First-principles data

transition-state theory on HSE06-D3(BJ)//r2SCAN+rVV10 with a ωB97M-V cluster correction gives the etch step (*O)2Si(OH)2 + HCOOH(g) → (*O)Si(OCHO)(OH)2 + *OH (HCOOH breaking the Si-O back bond) on α-quartz SiO₂(0001) with a geminal silanol density of 9.7 nm⁻² (1.44 nm² cell) (remark: r2SCAN+rVV10 missed its lab check on barriers) a log10 of the rate of passage through the TS in s⁻¹ per free site from the gas-phase reactant at 1 Torr and 25 °C of -28.8, a log10 of the rate of passage through the TS in s⁻¹ per free site from the gas-phase reactant at 1 Torr and 250 °C of -16.4, a log10 of the rate of passage through the TS in s⁻¹ per free site from the gas-phase reactant at 1 Torr and 600 °C of -9.7, a log10 of the forward rate constant (s⁻¹) at 25 °C, starting from the adsorbed reactant of -26.1, a log10 of the forward rate constant (s⁻¹) at 250 °C, starting from the adsorbed reactant of -10.0 and a log10 of the forward rate constant (s⁻¹) at 600 °C, starting from the adsorbed reactant of -1.5.
transition-state theory on rev-vdW-DF2//r2SCAN+rVV10 predicts that the etch step CH2F2(g) → CH2F (on 1 O) + F (on 1 Zr) (CH2F2 breaking its C-F bond) on bare monoclinic ZrO2(-111) (1.33 nm² cell) (remark: not checked against measurements) has a log10 of the rate of passage through the TS in s⁻¹ per free site from the gas-phase reactant at 1 Torr and 25 °C of -9.8, a log10 of the rate of passage through the TS in s⁻¹ per free site from the gas-phase reactant at 1 Torr and 250 °C of -5.0, a log10 of the rate of passage through the TS in s⁻¹ per free site from the gas-phase reactant at 1 Torr and 600 °C of -2.2, a log10 of the forward rate constant (s⁻¹) at 25 °C, starting from the adsorbed reactant of -8.4, a log10 of the forward rate constant (s⁻¹) at 250 °C, starting from the adsorbed reactant of 0.7 and a log10 of the forward rate constant (s⁻¹) at 600 °C, starting from the adsorbed reactant of 5.6.
transition-state theory on rev-vdW-DF2//r2SCAN+rVV10 gives the etch step CF4(g) → CF3 (on 1 O) + F (on 1 Hf) (CF4 breaking its C-F bond) on unmodified (1̄11) face of monoclinic-phase HfO₂ (1.31 nm² cell) (remark: not checked against measurements) a lg(r/s⁻¹) per free surface site at 25 °C, starting from the gas at a pressure of 1 Torr of -25.1, a lg(r/s⁻¹) per free surface site at 250 °C, starting from the gas at a pressure of 1 Torr of -13.4, a lg(r/s⁻¹) per free surface site at 600 °C, starting from the gas at a pressure of 1 Torr of -6.9, a base-10 logarithm of the forward rate constant in s⁻¹ at 25 °C, with the adsorbed state as the initial state of -18.2, a base-10 logarithm of the forward rate constant in s⁻¹ at 250 °C, with the adsorbed state as the initial state of -5.1 and a base-10 logarithm of the forward rate constant in s⁻¹ at 600 °C, with the adsorbed state as the initial state of 1.9.
transition-state theory on RPBE//r2SCAN+rVV10 predicts that the etch step (*N)2(*NH)Si(OCH3) + H2O(g) → (*N)2Si(OCH3)(OH)···*NH2 (H2O adding across the Si-N back bond (to *NH)) on β-Si₃N₄(0001) slab capped with 6.0 NH₂/nm² and 6.0 NH/nm² (1.50 nm² cell) (remark: r2SCAN+rVV10 missed its lab check on barriers) has a log10 of the rate of passage through the TS in s⁻¹ per free site from the gas-phase reactant at 1 Torr and 25 °C of -34.0, a log10 of the rate of passage through the TS in s⁻¹ per free site from the gas-phase reactant at 1 Torr and 250 °C of -18.8 and a log10 of the rate of passage through the TS in s⁻¹ per free site from the gas-phase reactant at 1 Torr and 600 °C of -10.6.
transition-state theory on RPBE//r2SCAN+rVV10 gives the reaction NH3(g) → NH2* + H* (dissociative adsorption) at the two atoms of one dimer (bare Ge and bare Ge) on otherwise H-covered Si(001)-2×1 (2.36 nm² cell) (remark: r2SCAN+rVV10 missed its lab check on barriers) a log rate (base 10, s⁻¹ per free site) with the gas at 1 Torr as the initial state, at 400 °C of -1.8, a log rate (base 10, s⁻¹ per free site) with the gas at 1 Torr as the initial state, at 600 °C of -0.8, a log rate (base 10, s⁻¹ per free site) with the gas at 1 Torr as the initial state, at 800 °C of -0.2, a log rate (base 10, s⁻¹ per free site) with the gas at 1 Torr as the initial state, at 1000 °C of 0.3, a base-10 logarithm of the rate constant (s⁻¹) at 400 °C, with the adsorbed state as the initial state of 3.7 and a base-10 logarithm of the rate constant (s⁻¹) at 600 °C, with the adsorbed state as the initial state of 5.7.
transition-state theory on RPBE//r2SCAN+rVV10 gives the reaction Ge2H6(g) → Ge2H5* + H* (dissociative adsorption) at the two atoms of one dimer (bare Si and bare Si) on clean Si(001)-2×1 (2.36 nm² cell) (remark: r2SCAN+rVV10 missed its lab check on barriers) a log rate (base 10, s⁻¹ per free site) with the gas at 1 Torr as the initial state, at 400 °C of -1.5, a log rate (base 10, s⁻¹ per free site) with the gas at 1 Torr as the initial state, at 600 °C of -0.9, a log rate (base 10, s⁻¹ per free site) with the gas at 1 Torr as the initial state, at 800 °C of -0.5 and a log rate (base 10, s⁻¹ per free site) with the gas at 1 Torr as the initial state, at 1000 °C of -0.1.
transition-state theory on rev-vdW-DF2//r2SCAN+rVV10 gives the reaction C2H4(g) → C2H4* (addition to dangling bonds; one C atom bonds to each site) at two neighbouring top atoms (bare C and bare C) on otherwise H-terminated 4H-SiC(0001̄) (0.98 nm² cell) (remark: r2SCAN+rVV10 missed its lab check on barriers; a spin crossing wasn't calculated; its electronic state is in doubt) a log rate (base 10, s⁻¹ per free site) with the gas at 1 Torr as the initial state, at 1100 °C of 3.2, a log rate (base 10, s⁻¹ per free site) with the gas at 1 Torr as the initial state, at 1350 °C of 3.2 and a log rate (base 10, s⁻¹ per free site) with the gas at 1 Torr as the initial state, at 1600 °C of 3.2.
transition-state theory on r2SCAN+rVV10 gives the etch step PF3(g) → F (on 1 In and 1 Zn) + PF2 (on 1 O) (PF3 breaking its P-F bond) on adsorbate-free amorphous InGaZnO₄ (1.16 nm² cell) (remark: not checked against measurements; one patch of a glass that a learned potential made) a log10 of the rate of passage through the TS in s⁻¹ per free site from the gas-phase reactant at 1 Torr and 250 °C of 3.3, a log10 of the rate of passage through the TS in s⁻¹ per free site from the gas-phase reactant at 1 Torr and 600 °C of 2.4, a log10 of the forward rate constant (s⁻¹) at 25 °C, starting from the adsorbed reactant of 4.6, a log10 of the forward rate constant (s⁻¹) at 250 °C, starting from the adsorbed reactant of 7.5 and a log10 of the forward rate constant (s⁻¹) at 600 °C, starting from the adsorbed reactant of 9.0.
transition-state theory on rev-vdW-DF2//r2SCAN+rVV10 gives the ligand transfer F* + Al(CH3)3 → CH3* + AlF(CH3)2, which hands CH3 to a top Al atom (originally bonded to 5 F) on amorphous AlF3 (1.39 nm² cell) (remark: r2SCAN+rVV10 missed its lab check on barriers; a higher saddle may lie on the way; one site of one small amorphous model; the products lie above the transition state) a lg(r/s⁻¹) per free surface site at 250 °C, starting from the gas at a pressure of 1 Torr of 3.9, a lg(r/s⁻¹) per free surface site at 350 °C, starting from the gas at a pressure of 1 Torr of 3.3, a base-10 logarithm of the forward rate constant in s⁻¹ at 150 °C, with the adsorbed state as the initial state of 11.8, a base-10 logarithm of the forward rate constant in s⁻¹ at 250 °C, with the adsorbed state as the initial state of 12.0 and a base-10 logarithm of the forward rate constant in s⁻¹ at 350 °C, with the adsorbed state as the initial state of 12.1.
transition-state theory on rev-vdW-DF2//r2SCAN+rVV10 gives the reaction SiH2Cl2(g) + H* → SiHCl2* + H2(g) (exchange with a surface group; the two bonds swap partners) at a surface Ge atom on H-passivated Ge(001)-(2×1) (2.56 nm² cell) (remark: not checked against measurements; a lower path may exist) a log rate (base 10, s⁻¹ per free site) with the gas at 1 Torr as the initial state, at 300 °C of -14.2, a log rate (base 10, s⁻¹ per free site) with the gas at 1 Torr as the initial state, at 400 °C of -11.7, a log rate (base 10, s⁻¹ per free site) with the gas at 1 Torr as the initial state, at 500 °C of -9.9, a base-10 logarithm of the rate constant (s⁻¹) at 300 °C, with the adsorbed state as the initial state of -5.1, a base-10 logarithm of the rate constant (s⁻¹) at 400 °C, with the adsorbed state as the initial state of -2.5 and a base-10 logarithm of the rate constant (s⁻¹) at 500 °C, with the adsorbed state as the initial state of -0.6.